formula & space group & system & functional & γ_surf [J m⁻²] \\
\hline
YGe₂(1 1 0) surface & Cmcm, no. 63 & top layer Y, then Ge & r²SCAN & 1.27 \\